DFT results

[r²SCAN-L] cubic Mo1 Rh1 Zr2 (Fm-3m) (remark: doubtful): D(E) averaged from about 0.4 eV below to about 0.4 eV above EF = 0.882 states/eV per atom
[HSE] triclinic Pt1 Sn3 Sr3 (P-1), neutral Sr vacancy (VSr) (15-fold site), 28-atom host supercell: D(E) averaged from about 0.4 eV below to about 0.4 eV above EF = 0.374 states/eV per atom
[vdW-DF2] trigonal ordered Ta₀.₅Nb₀.₅MoP₂ (P3m1): D(E) averaged from about 0.4 eV below to about 0.4 eV above EF = 0.406 states/eV per atom
[AM05] tetragonal Au1 Pt9 V2 (P4/mmm): D(E) averaged from about 0.4 eV below to about 0.4 eV above EF = 1.028 states/eV per atom, spin polarization near EF = 21.26 %, largest on-site spin moment = 0.469 μB
[r²SCAN] rhombohedral Hf1 La1 P2 (R-3m), neutral P vacancy (VP), 28-atom host supercell: D(E) averaged from about 0.4 eV below to about 0.4 eV above EF = 0.368 states/eV per atom
[HSE] triclinic S2 Sn3 Te2 (P-1), Se on the Te site (SeTe), substituted fraction x = 1/10: D(E) averaged from about 0.4 eV below to about 0.4 eV above EF = 0.303 states/eV per atom
[MS1] CaAu8Al4 (C2/m), Si substituting for Al, 1 in 8: D(E) averaged from about 0.4 eV below to about 0.4 eV above EF = 0.300 states/eV per atom
[r²SCAN] trigonal Ge6 Hf5 Mo5 (P321), neutral Mo vacancy (VMo) (14-fold site), 32-atom host supercell: D(E) averaged from about 0.4 eV below to about 0.4 eV above EF = 0.596 states/eV per atom
[HSE] orthorhombic Ag4 Al3 La2 Zn1 (C222): D(E) averaged from about 0.4 eV below to about 0.4 eV above EF = 0.557 states/eV per atom
[r²SCAN] Ti6RuCu5 (P4mm): D(E) averaged from about 0.4 eV below to about 0.4 eV above EF = 0.675 states/eV per atom
[r²SCAN] hexagonal In4 Rh2 Sc3 (P-6), Cd on the In site (CdIn) (12-fold site), substituted fraction x = 1/12: D(E) averaged from about 0.4 eV below to about 0.4 eV above EF = 0.519 states/eV per atom
[r²SCAN] Zr2PdNi3Al2 (P3m1), neutral Ni-on-Al antisite (next to 6 Ni), 32-atom cell: D(E) averaged from about 0.4 eV below to about 0.4 eV above EF = 0.593 states/eV per atom
[r²SCAN+SOC] hexagonal Al6 Sc2 Zr1 (P6/mmm), Hf on the Zr site (HfZr), substituted fraction x = 1/6: D(E) averaged from about 0.4 eV below to about 0.4 eV above EF = 0.344 states/eV per atom
[GGA-PBEsol] trigonal Mo5 Nb4 (P-3m1), neutral Mo vacancy (VMo) (next to 8 Nb), 36-atom host supercell: D(E) averaged from about 0.4 eV below to about 0.4 eV above EF = 0.624 states/eV per atom
[GGA-PBEsol] Ta₂GaC MAX phase, Ge on the Ga site (GeGa), substituted fraction x = 1/8: D(E) averaged from about 0.4 eV below to about 0.4 eV above EF = 0.366 states/eV per atom
[GGA-PBEsol] rhombohedral La6 O12 Zr1 (R-3), neutral O vacancy (VO) (next to 4 La), 38-atom host supercell: D(E) averaged from about 0.4 eV below to about 0.4 eV above EF = 0.864 states/eV per atom
[OFR2] rhombohedral Ag1 Al2 Cu4 Ni1 (R3m): D(E) averaged from about 0.4 eV below to about 0.4 eV above EF = 0.303 states/eV per atom
[TM] In3B3P5As (P3m1), Al substituting for In (site 2 of 3), 1 in 9: D(E) averaged from about 0.4 eV below to about 0.4 eV above EF = 0.106 states/eV per atom
[HSE12s] Ca2Pd4Ga3Sn (P-4m2), neutral Sn-on-Pd antisite (site 2 of 3), 30-atom cell: D(E) averaged from about 0.4 eV below to about 0.4 eV above EF = 0.367 states/eV per atom
[HSE] tetragonal Pd1 V7 (I4/mmm), Ni on the Pd site (Ni_Pd), substituted fraction x = 1/4: D(E) averaged from about 0.4 eV below to about 0.4 eV above EF = 0.684 states/eV per atom
[r²SCAN] InAlPSb (P21/m), neutral P-on-Sb antisite, 32-atom cell: D(E) averaged from about 0.4 eV below to about 0.4 eV above EF = 0.262 states/eV per atom
[TM] tetragonal Bi2 I1 O4 Yb1 (P4/mmm), neutral Bi vacancy (VBi), 32-atom host supercell: D(E) averaged from about 0.4 eV below to about 0.4 eV above EF = 0.866 states/eV per atom
[r²SCAN] monoclinic Ag1 Mo9 Pt2 (P2/m), Nb on the Mo site (NbMo) (site 2 of 4), substituted fraction x = 1/18: D(E) averaged from about 0.4 eV below to about 0.4 eV above EF = 0.773 states/eV per atom
[LDA] rhombohedral Cr1 Cu2 S8 Ti3 (R-3m), N on the S site (NS) (next to 1 Cu and 3 Ti), substituted fraction x = 1/16 (remark: not the ground state): D(E) averaged from about 0.4 eV below to about 0.4 eV above EF = 0.350 states/eV per atom, largest on-site spin moment = 2.774 μB